Formula & Symmetry & Theory & Result \\
\hline
TiPdZn6 & #38 & DFT (r2SCAN) & field gradient Vzz (Ti) -2.05 ×10²¹ V/m²; field gradient's asymmetry (Ti) 0.33; quadrupole coupling size (Ti) 12.2 MHz; highest NQR line (Ti) 2.59 MHz; field gradient Vzz (Pd) 1.98 ×10²¹ V/m²; field gradient's asymmetry (Pd) 0.41 \\
Ra2LaMoO6 & #12 & r2SCAN+U & field gradient Vzz (Ra) 7.40 ×10²¹ V/m²; field gradient's asymmetry (Ra) 0.44; field gradient Vzz (La) 5.80 ×10²¹ V/m²; field gradient's asymmetry (La) 0.04; quadrupole coupling size (La) 28.9 MHz; highest NQR line (La) 6.19 MHz \\
Mg4AgAl & I422 & DFT (r2SCAN) & field gradient Vzz (Al) -0.63 ×10²¹ V/m²; field gradient's asymmetry (Al) 0.00; quadrupole coupling size (Al) 2.23 MHz; highest NQR line (Al) 0.668 MHz \\
Ag3Zn & C2/m & DFT (r2SCAN) & field gradient Vzz (Zn) -1.36 ×10²¹ V/m²; field gradient's asymmetry (Zn) 0.15; quadrupole coupling size (Zn) 4.00 MHz; highest NQR line (Zn) 1.19 MHz \\
Tl2RuCl2F4 & #2 & DFT (r2SCAN) & field gradient Vzz (Cl) 14.6 ×10²¹ V/m²; field gradient's asymmetry (Cl) 0.33; quadrupole coupling size (Cl) 28.8 MHz; highest NQR line (Cl) 14.7 MHz \\
BaMgAgSb2 & I-4m2 & r2SCAN+rVV10 & field gradient Vzz (Ba) 3.27 ×10²¹ V/m²; field gradient's asymmetry (Ba) 0.00; quadrupole coupling size (Ba) 18.7 MHz; highest NQR line (Ba) 9.34 MHz; field gradient Vzz (Mg) 0.15 ×10²¹ V/m²; field gradient's asymmetry (Mg) 0.00 \\
Ca2Ag4Zn5 & #69 & DFT (r2SCAN) & field gradient Vzz (Ca) 3.08 ×10²¹ V/m²; field gradient's asymmetry (Ca) 0.00; quadrupole coupling size (Ca) 3.03 MHz; highest NQR line (Ca) 0.650 MHz; field gradient Vzz (Ag) -6.23 ×10²¹ V/m²; field gradient's asymmetry (Ag) 0.41 \\
Ba3Cu2O6 & #139 & DFT (r2SCAN) & field gradient Vzz (Cu) 1.96 ×10²¹ V/m²; field gradient's asymmetry (Cu) 0.13; quadrupole coupling size (Cu) 10.4 MHz; highest NQR line (Cu) 5.22 MHz \\
Fr2CaTe2 & #72 & r2SCAN+rVV10 & field gradient Vzz (Te) 1.36 ×10²¹ V/m²; field gradient's asymmetry (Te) 0.31 \\
LaYGaSi & #38 & DFT (r2SCAN) & field gradient Vzz (Ga) -4.78 ×10²¹ V/m²; field gradient's asymmetry (Ga) 0.70; quadrupole coupling size (Ga) 19.7 MHz; highest NQR line (Ga) 10.7 MHz; field gradient Vzz (Si) 1.84 ×10²¹ V/m²; field gradient's asymmetry (Si) 0.74 \\
RuZn7 & Fm-3m & DFT (r2SCAN) & field gradient Vzz (Ru) 0.00 ×10²¹ V/m² \\
Sr3PtP4 & #71 & DFT (r2SCAN) & field gradient Vzz (P) 9.48 ×10²¹ V/m²; field gradient's asymmetry (P) 0.72 \\
PaCuSi & #194 & DFT (r2SCAN) & field gradient Vzz (Cu) 0.83 ×10²¹ V/m²; field gradient's asymmetry (Cu) 0.00; quadrupole coupling size (Cu) 4.41 MHz; highest NQR line (Cu) 2.20 MHz; field gradient Vzz (Si) -0.42 ×10²¹ V/m²; field gradient's asymmetry (Si) 0.00 \\
Y2PTe & R3m & r2SCAN+rVV10 & field gradient Vzz (P) 0.14 ×10²¹ V/m²; field gradient's asymmetry (P) 0.00; field gradient Vzz (Te) 5.03 ×10²¹ V/m²; field gradient's asymmetry (Te) 0.00 \\
beta-manganese dioxide & - & r2SCAN+U & field gradient Vzz (Mn) 1.13 ×10²¹ V/m²; field gradient's asymmetry (Mn) 0.67; quadrupole coupling size (Mn) 9.01 MHz; highest NQR line (Mn) 2.52 MHz; field gradient Vzz (O) -11.4 ×10²¹ V/m²; field gradient's asymmetry (O) 0.30 \\
Ba2MgHfS5 & Cmc21 & r2SCAN+rVV10 & field gradient Vzz (Mg) 2.40 ×10²¹ V/m²; field gradient's asymmetry (Mg) 0.46; quadrupole coupling size (Mg) 11.6 MHz; highest NQR line (Mg) 3.34 MHz; field gradient Vzz (Hf) -20.4 ×10²¹ V/m²; field gradient's asymmetry (Hf) 0.58 \\